According to HSE06 hybrid DFT, AlPdRhZn (P4mm) (under 3 GPa) (remark: without LO-TO splitting) has a highest phonon wavenumber at q = 0 (without LO–TO splitting) of 344 cm-1.
At the r2SCAN meta-GGA level, Au2MgMnN2Pt4 (I4/mmm) (lattice parameters set to MgMnNi4Au2N2 values) (remark: without LO-TO splitting) shows a highest phonon wavenumber at q = 0 (without LO–TO splitting) of 929 cm-1.